DFT results

diamond cubic Si, nearest-neighbor S_{Si}–V_{Si} pair, charge +1, spin 1/2, about Cs symmetry, nucleus: Si with 4 Si at 2.35 to 2.36 Å, 3.83 Å from the atom with the most spin, mean of 2 alike
functional: hybrid DFT (HSE06)
remark: the isotropic part lacks core polarization
²⁹Si A-tensor principal component of least magnitude: -22.3 MHz
intermediate-magnitude principal value of the ²⁹Si hyperfine tensor: -23.2 MHz
largest-magnitude principal component of A(²⁹Si): -37.3 MHz

4H-SiC, nearest-neighbor Ti_{Si}–V_{C} pair, 4H polytype, charge -1, spin 1/2, on the hexagonal site of C and the quasi-cubic site of Si, about Cs symmetry, nucleus: Si with 3 C at 1.89 to 1.92 Å, 2.75 Å from the atom with the most spin, mean of 2 alike
functional: hybrid DFT (HSE06)
remark: the isotropic part lacks core polarization
²⁹Si A-tensor principal component of least magnitude: -129 MHz
intermediate-magnitude principal value of the ²⁹Si hyperfine tensor: -133 MHz
largest-magnitude principal component of A(²⁹Si): -189 MHz